Calculated properties

## diamond (carbon), Na interstitial, q = -1, without phonon-carrier scattering
r²SCAN + T-matrix and Boltzmann transport results
remark: this method missed its lab check on dopants that give free carriers
lattice thermal conductivity (LTC) with 1 × 10^17 defects/cm^3 at T = 300 K: 2320 W/(m·K)
κ_lat(300 K) at a defect concentration of 1×10¹⁸ cm⁻³: 2120 W/(m·K)
phononic thermal conductivity at 300 K with 1 × 10¹⁹ defects per cubic centimetre: 1280 W/(m·K)
κL at 300 K with 1 × 10²⁰ defects/cm³: 476 W/(m·K)

## rutile tin dioxide (P4_2/mnm, no. 136), O-site P, 1E20 defects/cm3 of charge +3, P shifted off its lattice site (interstitial-like, adjacent vacancy), phonon scattering by carriers not included
PBEsol (partly with r²SCAN force constants) + T-matrix and Boltzmann transport results
remark: the same calculation in r2SCAN missed its lab check on dopants that give free carriers; the defect's scattering is probably a little low
κ_lat perpendicular to c at 300 K: 14.8 W/(m·K)
lattice thermal conductivity along the c axis at 300 K: 21.2 W/(m·K)

## zinc telluride (ZnTe), Zn-site P, net charge +1 per defect, number density 1 x 10^20/cm^3, scattering by free charge carriers excluded
HSE06 (partly with r²SCAN force constants) + T-matrix and Boltzmann transport results
remark: the same calculation in r2SCAN missed its lab check on dopants that give free carriers; the defect's scattering is probably a little low; from a small supercell, whose images affect the defect strongly
κL (300 K, boundary MFP 20 nm): 2.09 W/(m·K)
κL (300 K, boundary MFP 100 nm): 3.48 W/(m·K)
κL (300 K, boundary MFP 1000 nm): 4.95 W/(m·K)

## wurtzite AlN (P63mc), Ru on Al's site, charge -2, 3 unpaired electrons, no free-carrier scattering, 1e20 defects/cm³
r²SCAN + T-matrix and Boltzmann transport results
remark: this method missed its lab check on dopants that give free carriers; the defect's scattering is probably a little low; leaves out scattering by the defect's spin or reorientation
κ_lat perpendicular to c at 300 K: 106 W/(m·K)
lattice thermal conductivity along the c axis at 300 K: 107 W/(m·K)

## bixbyite In2O3 (Ia-3), Cd on In's site, C2-symmetric In site, charge -1, no free-carrier scattering, 1e20 defects/cm³
HSE06 (partly with r²SCAN force constants) + T-matrix and Boltzmann transport results
remark: the same calculation in r2SCAN missed its lab check on dopants that give free carriers; the defect's scattering is probably a little low
phonon thermal conductivity at 300 K with defect-induced force-constant changes but no mass difference: 12.3 W/(m·K)

## BN (F-43m), interstitial Zn, neutral, 1e20 defects/cm³
r²SCAN + T-matrix and Boltzmann transport results
remark: this method missed its lab check
κL (300 K, boundary MFP 20 nm): 47.0 W/(m·K)
κL (300 K, boundary MFP 100 nm): 93.0 W/(m·K)
κL (300 K, boundary MFP 1000 nm): 136 W/(m·K)

## 4H-SiC (P63mc), Zn on Si's site, 4H polytype, hexagonal (h) Si site, charge -1, 1 unpaired electron, no free-carrier scattering, averaged over directions
r²SCAN + T-matrix and Boltzmann transport results
remark: this method missed its lab check on dopants that give free carriers; the defect's scattering is probably a little low; leaves out scattering by the defect's spin or reorientation; rough, as its electronic state depends on the k-points
lattice thermal conductivity (LTC) with 1 × 10^17 defects/cm^3 at T = 300 K: 426 W/(m·K)
κ_lat(300 K) at a defect concentration of 1×10¹⁸ cm⁻³: 408 W/(m·K)
phononic thermal conductivity at 300 K with 1 × 10¹⁹ defects per cubic centimetre: 327 W/(m·K)
κL at 300 K with 1 × 10²⁰ defects/cm³: 180 W/(m·K)

## alpha-alumina (R-3c, no. 167), Al-site vanadium, q = +2, defect density 1×10²⁰ cm⁻³, without phonon-carrier scattering, orientational average
PBEsol (partly with r²SCAN force constants) + T-matrix and Boltzmann transport results
remark: the same calculation in r2SCAN missed its lab check on dopants that give free carriers; the defect's scattering is probably a little low
κL (300 K, boundary MFP 20 nm): 10.6 W/(m·K)
κL (300 K, boundary MFP 100 nm): 17.0 W/(m·K)
κL (300 K, boundary MFP 1000 nm): 25.0 W/(m·K)

## indium nitride (InN), In-site W, charge state +3, free-carrier scattering neglected, directionally averaged
PBEsol (partly with r²SCAN force constants) + T-matrix and Boltzmann transport results
remark: the same calculation in r2SCAN missed its lab check on dopants that give free carriers; the defect's scattering is probably a little low; from a small supercell, whose images affect the defect strongly; the host's gap nearly or wholly closes in this functional
lattice thermal conductivity (LTC) with 1 × 10^17 defects/cm^3 at T = 300 K: 112 W/(m·K)
κ_lat(300 K) at a defect concentration of 1×10¹⁸ cm⁻³: 109 W/(m·K)
phononic thermal conductivity at 300 K with 1 × 10¹⁹ defects per cubic centimetre: 90.2 W/(m·K)
κL at 300 K with 1 × 10²⁰ defects/cm³: 48.9 W/(m·K)
phonon thermal conductivity at 300 K and a defect density of 1 × 10²¹ cm⁻³: 17.8 W/(m·K)

## wurtzite ZnO (P63mc), interstitial N, charge +1, 2 unpaired electrons, no free-carrier scattering, averaged over directions
HSE06 (partly with r²SCAN force constants) + T-matrix and Boltzmann transport results
remark: the same calculation in r2SCAN missed its lab check on dopants that give free carriers; the defect's scattering is probably a little low; leaves out scattering by the defect's spin or reorientation; from a small supercell, whose images affect the defect strongly
lattice thermal conductivity (LTC) with 1 × 10^17 defects/cm^3 at T = 300 K: 54.1 W/(m·K)
κ_lat(300 K) at a defect concentration of 1×10¹⁸ cm⁻³: 53.9 W/(m·K)
phononic thermal conductivity at 300 K with 1 × 10¹⁹ defects per cubic centimetre: 51.8 W/(m·K)
κL at 300 K with 1 × 10²⁰ defects/cm³: 40.5 W/(m·K)
phonon thermal conductivity at 300 K and a defect density of 1 × 10²¹ cm⁻³: 20.6 W/(m·K)

## zinc-blende GaSb (F-43m), Ta on Ga's site, neutral, 2 unpaired electrons, 1e20 defects/cm³
PBEsol (partly with r²SCAN force constants) + T-matrix and Boltzmann transport results
remark: the same calculation in r2SCAN missed its lab check; leaves out scattering by the defect's spin or reorientation; the host's gap nearly or wholly closes in this functional; sensitive to a small gap between the defect's levels
LTC at 300 K with the defect modelled solely by its mass difference ΔM: 18.1 W/(m·K)
phonon thermal conductivity at 300 K with defect-induced force-constant changes but no mass difference: 16.4 W/(m·K)

## zinc-blende GaAs (F-43m), Ta on Ga's site, charge +1, 1 unpaired electron, no free-carrier scattering
r²SCAN + T-matrix and Boltzmann transport results
remark: this method missed its lab check on dopants that give free carriers; the defect's scattering is probably a little low; leaves out scattering by the defect's spin or reorientation; the force constants are rough; sensitive to a small gap between the defect's levels
lattice thermal conductivity (LTC) with 1 × 10^17 defects/cm^3 at T = 300 K: 42.4 W/(m·K)
κ_lat(300 K) at a defect concentration of 1×10¹⁸ cm⁻³: 41.2 W/(m·K)
phononic thermal conductivity at 300 K with 1 × 10¹⁹ defects per cubic centimetre: 34.7 W/(m·K)
κL at 300 K with 1 × 10²⁰ defects/cm³: 19.6 W/(m·K)
phonon thermal conductivity at 300 K and a defect density of 1 × 10²¹ cm⁻³: 7.00 W/(m·K)

## zincblende boron phosphide (F-43m, no. 216), P-site H, defect charge -1, spin moment 1 μB, off-site H configuration, scattering by free carriers excluded
PBEsol (partly with r²SCAN force constants) + T-matrix and Boltzmann transport results
remark: the same calculation in r2SCAN missed its lab check on dopants that give free carriers; leaves out scattering by the defect's spin or reorientation; rough, as it's largely extrapolated to long waves; from a small supercell, whose images affect the defect strongly
phonon thermal conductivity at 300 K and a defect density of 1 × 10²¹ cm⁻³: 37.5 W/(m·K)

## indium gallium zinc oxide (ZnInGaO4) (R3m, no. 160), Zn-site Mn, ordered model, q = +3, spin moment 2 μB, without phonon-carrier scattering, n_def = 1×10²⁰ cm⁻³
r²SCAN + T-matrix and Boltzmann transport results
remark: this method missed its lab check on dopants that give free carriers; the defect's scattering is probably a little low; leaves out scattering by the defect's spin or reorientation; the real, disordered material conducts heat much less well
κ_lat perpendicular to c at 300 K: 18.0 W/(m·K)
lattice thermal conductivity along the c axis at 300 K: 12.1 W/(m·K)

## m-hafnium oxide, Hf-site Ni, q = -2, 2 unpaired e⁻, directional avg., excl. free-carrier scattering
r²SCAN + T-matrix and Boltzmann transport results
remark: this method missed its lab check on dopants that give free carriers; the defect's scattering is probably a little low; leaves out scattering by the defect's spin or reorientation; the host's anharmonic force constants fit less well than usual
lattice thermal conductivity (LTC) with 1 × 10^17 defects/cm^3 at T = 300 K: 13.0 W/(m·K)
κ_lat(300 K) at a defect concentration of 1×10¹⁸ cm⁻³: 13.0 W/(m·K)
phononic thermal conductivity at 300 K with 1 × 10¹⁹ defects per cubic centimetre: 12.8 W/(m·K)
κL at 300 K with 1 × 10²⁰ defects/cm³: 11.1 W/(m·K)
phonon thermal conductivity at 300 K and a defect density of 1 × 10²¹ cm⁻³: 6.35 W/(m·K)